Computed values

PBE0-D3(BJ)/SMD//B3LYP-D4 predicts that the aqueous GaCl2(H2O)-PH2 + HCl reaction (Ga–P cleavage, GaP cluster model) (3 additional explicit water molecules, 1 M preassociated etchant, incoming ligand binds to the metal first) (remark: this method missed its lab check; the metal has fewer neighbors than in many solids, so may react far more easily than its film; the metal may hold too few waters; ωB97M-V's barriers on metals are below measured ones) has an overall free-energy barrier ΔG‡ (25 °C, largest climb from the reactants or any earlier minimum) of 22.8 kJ mol⁻¹ and a log10 of the Eyring rate constant per bond (s⁻¹) at 25 °C and 1 M preassociated etchant of 8.8.

r2SCAN predicts that an O atom (bonded to 1 In, 1 Ga and 1 Zn; to 1 In, 1 Ga and 2 Zn without the defect; 2.56 Å from the defect) at interstitial H (charge -1; as a hydroxyl; nearest metals Zn at 2.4 Å, Zn at 2.5 Å, In at 2.6 Å, Zn at 3.0 Å and Ga at 3.4 Å) in amorphous InGaZnO4 (remark: such values missed their lab check; a learned potential made the glass; metals trap two of the electrons, and in HSE06 such forms are almost never as stable as charge +1) has a C_Q (e²qQ/h) of ¹⁷O of 5.40 MHz and a quadrupolar asymmetry parameter η_Q of 0.25.

harmonic transition-state theory on RPBE//rev-vdW-DF2 predicts that CHCC* dissociation into CH* and C2* on Co(0001) has a log10 of the forward rate constant in s⁻¹ at 200 °C of 1.3, a log10 of the forward rate constant in s⁻¹ at 300 °C of 3.3, a log10 of the forward rate constant in s⁻¹ at 400 °C of 4.7 and a log10 of the site-normalized backward rate constant in s⁻¹ at unit coverages, 300 °C of 4.7.

transition-state theory on ωB97M(2)//PBE0-D3(BJ) predicts that the gas-phase reaction GeH3(OSiMe3) → GeH2 + SiMe3(OH) (remark: not checked against measurements) has a log10 of the high-pressure-limit rate constant in s⁻¹ at 200 °C of -14.6, a log10 of the high-pressure-limit rate constant in s⁻¹ at 300 °C of -9.7 and a log10 of the high-pressure-limit rate constant in s⁻¹ at 400 °C of -6.3.

HSE06 on r²SCAN geometries predicts that an In atom (bonded to 6 O; to 5 O without the defect; 2.76 Å from the defect) at interstitial H (charge -1; as a hydroxyl; nearest metals Ga at 2.5 Å, Ga at 2.6 Å, In at 2.7 Å, In at 2.7 Å and In at 2.8 Å) in amorphous In-Ga-Zn oxide (In:Ga:Zn = 2:1:1) (remark: such values missed their lab check, which had only other elements; a learned potential made the glass; metals trap two of the electrons, and in HSE06 such forms are almost never as stable as charge +1; includes a lasting rearrangement of the glass) has a quadrupole coupling constant C_Q of ¹¹⁵In of 243 MHz.

scalar-relativistic LDA gives a pair of neutral He and Tl atoms in vacuum (lowest state found, referenced to the free atoms) (remark: not checked against measurements; lacks spin-orbit coupling, which matters here) an interaction energy at a separation of 0.6 Å of 162.3 eV, an interaction energy at a separation of 0.7 Å of 98.65 eV, an interaction energy at a separation of 0.8 Å of 62.23 eV, an interaction energy at a separation of 0.9 Å of 40.09 eV, an interaction energy at a separation of 1 Å of 26.17 eV and an interaction energy at a separation of 1.1 Å of 17.25 eV.

HSE06 on r²SCAN geometries predicts that HfO2 (hafnium oxide) [P21/c] (monoclinic baddeleyite, a < b < c, β = 100°, under (010) biaxial tension with equal in-plane strains and zero out-of-plane normal stress) (remark: past the first instability in r2SCAN; on a coarse k-mesh that may miss the band edges) has a band-gap energy at the highest point of the r2SCAN stress–strain curve of 6.01 eV.

HSE06 on r²SCAN geometries gives a Ga atom (bonded to 5 O; 3.76 Å from the defect) at interstitial H (charge -1; as H on metal; nearest metals In at 1.9 Å, In at 1.9 Å, Zn at 3.5 Å, Zn at 3.5 Å and In at 3.6 Å) in amorphous In-Ga-Zn-O (In:Ga:Zn = 4:2:3) (remark: such values missed their lab check; a learned potential made the glass; usually not the lowest form at this charge; includes a lasting rearrangement of the glass) a NQCC C_Q for Ga-71 of 14.5 MHz.

rev-vdW-DF2 predicts that the reaction Ru(C6H6)(chd)(g) + 5/2 (CH3)3CNH2(g) → Ru(s) + 39/4 C2H4(g) + 5/2 HCN(g) (chd: 1,3-cyclohexadiene) (remark: this method missed its lab check, putting depositions too far uphill) has a ZPE-uncorrected reaction energy (electronic energies only) of 10.72 eV, a ΔG at 200 °C with each gas at 1 bar of 2.74 eV, a ΔG at 300 °C with each gas at 1 bar of 1.26 eV and a ΔG at 400 °C with each gas at 1 bar of -0.19 eV.

r²SCAN+rVV10//rev-vdW-DF2 gives the reaction Mo(C6H6)* + O* → Mo(cyclo[CCHCHCHCHCH])* + OH* on Mo(111) (remark: the same calculation in rev-vdW-DF2 missed its lab check) a reaction barrier referenced to the separately adsorbed reactants of 1.30 eV.

r²SCAN+rVV10//rev-vdW-DF2 gives atomic N adsorbed on Si-terminated PtSi(011) (axes b < a < c) (slab area 1.58 × 10⁻¹⁴ cm² per cell) (remark: not checked against measurements; the surface itself rearranges; at best metastable in rev-vdW-DF2; lies above a mixture of thinner and denser layers in rev-vdW-DF2; may be far too high, as forms that rebuild the surface were set aside) an average formation energy per adsorbate with respect to N2 gas, 2.5 adsorbates/nm² of 0.47 eV, an average formation energy per adsorbate with respect to N2 gas, 5.1 adsorbates/nm² of 0.55 eV, an average formation energy per adsorbate with respect to N2 gas, 6.3 adsorbates/nm² of 0.52 eV and an average formation energy per adsorbate with respect to N2 gas, 7.6 adsorbates/nm² of 0.54 eV.

rev-vdW-DF2 gives the reaction TiI4* + SiCl3* → TiI3* + SiCl3I* on Si-terminated C49-TiSi2(021) (axes a < c < b) (remark: this method puts whole depositions too far uphill; the surface itself rearranges) an energy change of the surface reaction, each species adsorbed on its own of 0.82 eV.

LDA on r²SCAN+rVV10 geometries predicts that (Al_Hf, V_O) defect pair at the 180° domain wall parallel to (010) in the polar orthorhombic Pca2₁ phase of HfO2 (DW with no tetragonal-mode reversal or polar-layer shift, charge state +1, complex at (0, 0, 0) and (-0.25, -0.25, 0.25) of the nonpolar parent, 3-coordinate O site, 53 Å² of DW per complex) (remark: not checked against measurements; uncorrected for its images' field, which can attract the wall) has an abs(ΔE) between the two domains of 0.037 eV.

ωB97X-D3(BJ) predicts that gaseous [(CuCl)2]⁺ (doublet, cation of: copper monochloride dimer) has a partial charge per Cu atom (Hirshfeld) of 0.63 e, a partial charge per Cl atom (Hirshfeld) of -0.13 e, a Hirshfeld spin population on each Cu atom of 0.30 and a Hirshfeld spin population on each Cl atom of 0.20.

rev-vdW-DF2//r²SCAN+rVV10 predicts that the fluorinated wurtzite ZnO(0001) surface with 5.6 bridging F atoms per nm², following uptake of 1.8 HF molecules per nm² (periodic surface cell, 1.08 nm² in area) (remark: a rebuilt layer, which a real surface needn't reach; the polar slab has an unscreened field) has a ΔE_vac vs. the unmodified surface (referenced to the potential deep in the slab) of -0.49 eV.

LAK on r²SCAN geometries gives an O atom (bonded to 1 In, 1 Ga and 2 Zn; 3.66 Å from the defect) at an O vacancy (charge +2; the missing O was bonded to 4 Zn; nearest metals Zn at 2.2 Å, Zn at 2.3 Å, Zn at 2.5 Å, Zn at 2.6 Å and Zn at 2.7 Å) in amorphous In-Ga-Zn oxide (In:Ga:Zn = 1:3:6) (remark: such values missed their lab check; a learned potential made the glass) a C_Q (e²qQ/h) of ¹⁷O of 2.26 MHz.

HSE06 ΔSCF on r²SCAN+rVV10 geometries predicts that a surface Si atom (bonded to 3 O, and to C of the adsorbate; 1.2 Å below the adsorbate-free surface's top heavy atom) beside reacted 3-hexyne (inserted into a surface Si-O bond) on dehydrated a-SiO2 (strained, exposed Si sites, 1.4 free OH nm⁻²) (surface coverage 0.69 nm⁻²) (remark: its lab check passed, but had no case like this; one small patch, and a learned potential made the glass; the surface is metastable, as it has a lower form; other products may be lower) has a BE(Si 2p3/2) relative to E_vac of the surface prior to adsorption (single-line experimental calibration) of 108.14 eV and a Si 2p3/2 binding energy shift relative to the substrate peak of -0.71 eV.

r2SCAN predicts that an In atom (bonded to 5 O; 2.68 Å from the defect) at interstitial H (charge +1; as a hydroxyl; nearest metals Zn at 2.2 Å, Zn at 2.3 Å, In at 2.7 Å, In at 2.8 Å and Zn at 2.9 Å) in amorphous In-Zn oxide (In:Zn = 1:3) (remark: such values missed their lab check, which had only other elements; a learned potential made the glass) has a quadrupole coupling constant C_Q of ¹¹⁵In of 310 MHz and a quadrupolar asymmetry parameter η_Q of 0.21.

r²SCAN+rVV10 predicts that antipolar orthorhombic Pbca Hf0.5Zr0.5O2 with a cerium cation fraction of 6.25% (zero pressure, one Hf15Zr15Ce2O64 SQS) (remark: not checked against measurements) has a relative energy with respect to the ferroelectric Pca2_1 phase of -12.6 meV per formula unit.

PBE0-D3(BJ)/SMD//B3LYP-D4 predicts that hydrolytic Si–O cleavage facilitated by aqueous F⁻ in a SiF3-OSi(OH)3 cluster representing SiO2 (3 added explicit waters, c(etchant) = 1 mol/L, along the associative path) (remark: this method missed its lab check) has an activation free energy at 25 °C (largest rise from the reactants or any earlier minimum, on or off the pathway) of 68.9 kJ mol⁻¹ and a per-bond log10 TST rate (rate in s⁻¹) for 1 M etchant at T = 25 °C of 0.7.

harmonic transition-state theory on r²SCAN+rVV10//rev-vdW-DF2 gives the surface step C2H4* + O* → CH2CH* + OH* on the (110) face of tungsten (remark: the same calculation in rev-vdW-DF2 missed its lab check on barriers) a 200 °C forward rate constant per site at unit coverages, log10(k/s⁻¹) of -2.2, a 300 °C forward rate constant per site at unit coverages, log10(k/s⁻¹) of 0.5, a 400 °C forward rate constant per site at unit coverages, log10(k/s⁻¹) of 2.4 and a log10 of the site-normalized backward rate constant in s⁻¹ at unit coverages, 300 °C of 6.0.

PBE0-D3(BJ)//ωB97X-D3(BJ) gives TiCl3(O2CH) → TiCl2(O2CH) + Cl (gas phase) (remark: not checked against measurements) a ΔE_diss(0 K) of 3.20 eV.

TASK on r²SCAN geometries predicts that InGaZnO4 (R3m) doped with aluminum to 7.7×10²⁰ atoms/cm³ (6.25% of the zinc sites) (ordered uncharged dopants in a crystal with separate gallium and zinc layers, r2SCAN-optimized lattice of the undoped material, spin-orbit effects ignored) (remark: not checked against measurements) has a no. of mobile electrons per dopant atom of 1.

r2SCAN predicts that an extra Ba atom in organosilicate glass (SiCOH) with one methyl group to each Si (charge +2, mean over cells) (remark: the glass is a bond-switching model) has a Bader net charge q_B of Ba at the initial site of the migration path of 1.70 e, a net spin moment at the start of migration of 0 μ_B, a nearest-neighbor distance of Ba in the initial state of migration of 2.69 Å and an E_strain of the glass (initial state of migration) of 1.43 eV.